Calculated properties

Task: estimate the r2SCAN result for SnO2 (P42/mnm) with Zr on 4.17% of the Sn sites (1.1×10²¹ cm⁻³) (periodic array of neutral dopants, at the undoped r2SCAN lattice, no spin-orbit coupling) (remark: the same calculation in HSE06 missed its lab check).
Answer: calculated change in the band gap on doping (between the host-like band edges) 0.189 eV